Calculated properties

With rev-vdW-DF2, we obtain for cyclo[CH2CH2CH2CH2CH2]* on Mo(321) a closest C(ads)–Mo(surf) contact of 2.65 Å, a closest H(ads)–Mo(surf) contact of 2.16 Å and a length of the longest C-C bond within the adsorbed species of 1.55 Å.
Calculations on CH3C(CH)(CH2)NH2 adsorbed on the Mo/N-terminated (001) surface of β-Mo2N with rev-vdW-DF2 yield a closest C(ads)–Mo(surf) contact of 2.16 Å, a closest N(ads)–Mo(surf) contact of 2.20 Å, a length of the longest C-C bond within the adsorbed species of 1.54 Å and a d_C–N of the adsorbed species of 1.52 Å.
Calculations on CH2CH on Si-terminated Mo5Si3(110) with rev-vdW-DF2 yield a closest C(ads)–Mo(surf) contact of 2.11 Å, a maximum C–H bond distance in the adsorbate of 1.10 Å and an adsorbate C–C bond length of 1.40 Å.